r²SCAN+rVV10 run on Ba4CrAs4 (P42/nmc) finished: minimum chromium–arsenic bond distance d_min = 2.42 Å, minimum barium–arsenic bond distance d_min = 3.35 Å
r²SCAN+rVV10 run on C16H14N2O3S2 (P-1) finished: hole effective mass along the a axis = 2.9 m_e
DFT-r2SCAN run on langbeinite-type K2Zn2Be3F12 finished: electric field gradient (EFG) V_zz at beryllium nuclei = 0.076 ×10²¹ V/m², Be-site field-gradient asymmetry parameter = 0.54, Be NQCC (absolute value) = 0.098 MHz, highest-frequency Be NQR line = 0.051 MHz
r²SCAN+rVV10 shifted to the HSE06 gap run on alpha-MoO3 (Pnma) finished: refractive index extrapolated to infinite wavelength = 2.32, clamped-ion dielectric permittivity ε(∞) = 5.38, refractive index at 589 nm = 2.41, birefringence in the long-wavelength limit = 0.113, Δn at 589 nm = 0.116, V_d = 20; vs measured: refractive index 2.3, electronic permittivity 5.31
DFT-r2SCAN run on NiPd6Zn5 (Cmmm) finished: net spin moment = 0.0 μB per atom
r²SCAN+rVV10 run on C3H10Cu2N14 (P-1) finished: C45 = -1.1 GPa, C46 = -2.2 GPa, C56 = 1.8 GPa
r²SCAN+U run on NiAuO2 (P63/mmc) finished: mean atoms-in-molecules (AIM) charge on Ni = 1.41 e, mean atoms-in-molecules (AIM) charge on Au = 0.59 e, mean atoms-in-molecules (AIM) charge on O = -1.00 e
DFT-r2SCAN run on CsCl-type GdCd finished: CIE 1976 lightness = 78, CIELAB a* = 0.00, color parameter b* = 11, CIELAB chroma C* = 11
DFT-r2SCAN run on LaAu2Zn (Pnma) finished: ρλ along the worst axis = 32.2 ×10⁻¹⁶ Ω m²
DFT-r2SCAN run on Ba3Sc4O9 (R-3) finished: effective mass of holes in the a–b plane = 1.4 m_e, m_h* along c = 4.5 m_e
r²SCAN+U run on Ca3Fe3(AsO4)4 (P21/c) finished: formation energy relative to the convex hull = 27 meV/atom, ρ_calc = 3.94 g/cc
DFT-r2SCAN run on CaGaTeO6 (P-31c) finished: average Bader volume of Ca = 12.1 Å^3, average Bader volume of Ga = 7.0 Å^3, average Bader volume of Te = 8.4 Å^3, average Bader volume of O = 14.5 Å^3
DFT-r2SCAN run on Ba2PdSn6 (P-3m1) finished: per-atom electron population of the occupied Sn(5p) states = 2.8, occupied Sn 5p band centre relative to E_F = -2.70 eV
r²SCAN+rVV10 run on RbSmCdSe3 (Cmcm) finished: hole effective mass along the a axis = 0.49 m_e, m_h* along b = 1.5 m_e, m_h* along c = 2.7 m_e
r²SCAN+rVV10 run on AuSn4Te5 (I4/mmm) finished: unscreened Drude ħω_p = 3.86 eV, minimum unscreened ħω_p over polarizations = 3.25 eV, position of the lowest plasmon resonance = 15.32 eV, −Re(ε)/Im(ε) at a wavelength of 633 nm = 0.57, solar absorptance α_s (opaque) = 31 %, visible transmittance T_vis at a film thickness of 10 nm = 13 %
DFT-r2SCAN run on Y3Mg4Ag4 (Immm) finished: C44 = 7.0 GPa, C55 = 18.1 GPa, C66 = 40.5 GPa
r²SCAN+rVV10 run on Ba3GeO (Pnma) finished: G-modulus = 23.1 GPa, Young's modulus E = 58.6 GPa, ν = 0.27, ρ_calc = 5.45 g/cc, bulk modulus B = 42.3 GPa, universal anisotropy index (5G_V/G_R + K_V/K_R − 6) = 0.04
r²SCAN+rVV10 run on RaAg2SnS4 (I222) finished: minimum tin–sulfur bond distance d_min = 2.40 Å, minimum silver–sulfur bond distance d_min = 2.46 Å, minimum radium–sulfur bond distance d_min = 3.33 Å
r²SCAN+U run on BaCuPdF6 (C2) finished: volume = 16 A^3/atom
DFT-r2SCAN run on zeta-FeZn13 finished: intraband plasma frequency = 4.91 eV, √⟨v_F²⟩ = 7.54 ×10⁵ m/s, electrical resistivity times electron MFP = 17.4 ×10⁻¹⁶ Ω m², plasma frequency along the direction where it is lowest = 4.56 eV, largest principal value of ω_p = 5.08 eV, ρ × λ (best axis) = 16.2 ×10⁻¹⁶ Ω m²
DFT-r2SCAN run on NaMg2TcN4 (Pmn21) finished: hole effective mass along the a axis = 4.4 m_e, m_h* along c = 4.8 m_e, m_h* along b = 8.0 m_e
DFT-r2SCAN run on LaAuAl3 (I4mm) (remark: metallic, and in good metals electrons carry most of the heat) finished: electronic contribution to the thermal conductivity at 300 K (Wiedemann–Franz law) = 50 W/m-K, Pugh's ratio B/G = 1.71, longitudinal sound velocity = 4.96 km/s, sound velocity v_T (shear mode) = 2.84 km/s, average elastic wave velocity v_m = 3.16 km/s, θ_D = 342 K, theoretical minimum κ_L = 0.78 W/m-K
r²SCAN+rVV10 run on C12H16AgBF4N4O2 (P-4) finished: per-atom electron population of the occupied Ag(4d) states = 9.8, band center ε_4d − E_VBM of occupied Ag states = -1.03 eV, per-atom electron population of the occupied B(2p) states = 0.8, band center ε_2p − E_VBM of occupied B states = -6.08 eV, per-atom electron population of the occupied C(2p) states = 2.7, band center ε_2p − E_VBM of occupied C states = -4.98 eV
DFT-r2SCAN run on MgZnGe (Pnma) finished: average interband ε₂ between 800 and 2500 nm = 7.5